Computed values

Crystal, Space group, System, Method, Remark, Result, measured
Ge2V2Te5, P-3m1, -, HSE03, -, calculated energy band gap 0.0 eV, -
Sn6Fe6Tb, Cmcm, -, DFT (PBE), -, E_f -0.1 eV per atom, -
H4FeO2Cl2, C2/m, "(010) plane strained biaxially by +1.5%, remaining dimensions unchanged", DFT (PBEsol), -, largest local spin magnetic moment μ_spin 3.284 μ_B; total energy per atom referenced to zero strain 1.002 meV/atom; mean in-plane stress σ∥ (positive = tensile) 0.863 GPa, -
silicon dioxide, I4/mmm, at 6 GPa, PBE+D3, doubtful, harmonic average of the effective mass of holes over crystal directions 1.831 m₀, -
ordered Ge1.5Si1.5N4, Cc, -, PET-MAD-S 1.6 (machine-learned potential), -, E_f -0.7 eV per atom, -
ReZnS4, P2/m, -, PET-OMat-S (machine-learned potential), without LO-TO splitting, top zone-centre optical mode 365 cm^-1, -
In6Fe6Ta, P6/mmm, -, DFT (PBE), -, unit-cell parameter a 5.259 Å; unit-cell parameter c 9.157 Å, -
VTaN2, P-6m2, using the TaNbN2 cell parameters, revTPSS, doubtful, average DOS within approximately ±0.2 eV of the Fermi level 0.078 states/eV per atom, -
ordered GeS0.5Se0.5, -, "sheet, biaxial strain ε∥ = +1%", HSEsol, -, E_vac − E_CBM 3.3 eV, -
2H-copper(I) aluminate, P6_3/mmc, -, DFT (PBE), -, calculated energy band gap 2.0 eV, -
CuNi, P-6m2, -, DFT (PBEsol), -, mass density 9.416 g/cm^3; mean NN distance 2.465 Å; unit-cell parameter a 2.465 Å; unit-cell parameter c 4.096 Å; minimum nearest-neighbour distance for Ni 2.465 Å, -
Sr2RhO4, I4/mmm, -, LAK, -, total magnetic moment per atom 0.1 μB/atom, -
IrTaBa2O6, P4/mmm, biaxially strained by +3% in the (001) plane, DFT (r2SCAN), -, unit-cell parameter a 4.232 Å; unit-cell parameter c 7.935 Å; mass density 8.691 g/cm^3; mean NN distance 2.184 Å; shortest center-to-vertex distance in the Ta coordination polyhedron 1.922 Å; maximum distance from Ta to its first-shell neighbors 2.116 Å, -
WTaZrN3, P3m1, at 20 GPa, DFT (r2SCAN), -, unit-cell parameter a 3.080 Å; unit-cell parameter c 7.549 Å; mass density 13.34 g/cm^3; mean NN distance 2.154 Å; shortest center-to-vertex distance in the W coordination polyhedron 2.124 Å; maximum distance from W to its first-shell neighbors 2.183 Å, -
TiHf2N2O, I4/mmm, -, vdW-DF2, doubtful: it includes the strain energy of another functional's geometry, E_f -2.0 eV per atom, -
BaCaPd4Sb4, I4/mmm, -, DFT (LDA), doubtful: it includes the strain energy of another functional's geometry, E_f -0.6 eV per atom, -
ordered Ta0.5Nb0.5As, Imm2, biaxially strained by +2.4% in the (100) plane, LAK, -, total energy per atom referenced to zero strain 16.03 meV/atom; mean in-plane stress σ∥ (positive = tensile) 5.830 GPa, -
Y2Ga3Sb5, Imm2, -, vdW-DF-C09, doubtful: it includes the strain energy of another functional's geometry, E_f -0.2 eV per atom, -
ordered Zr0.5Ti0.5Si, Cmmm, -, LAK, doubtful, average Fermi velocity 3.730 10⁵ m/s, -
Pb2RbCsI6, P4/mmm, -, PET-MAD-S 1.6 (machine-learned potential), -, lowest zone-center optical phonon frequency (negative if imaginary) -29.29 cm^-1, -
In2GeSiO7, Cm, -0.75% axial strain in the [100] direction, PBE0@PBE, -, calculated minimum vertical band gap 5.063 eV, -
ZnLi2, R3m, using the Li2Ag cell parameters, rev-vdW-DF2, -, average DOS within approximately ±0.2 eV of the Fermi level 0.413 states/eV per atom; average Fermi velocity 7.803 10⁵ m/s, -
Hf2N2O, I4/mmm, -, DFT (PBE), -, calculated energy band gap 2.0 eV, -
beta-cobalt, -, FM spin arrangement, DFT (PBEsol), -, unit-cell parameter a 3.464 Å; mass density 9.415 g/cm^3; mean NN distance 2.450 Å, "Co (fcc, Fm-3m): a = 3.545 Å (bulk), density 8.8 g/cm³ (298 K)"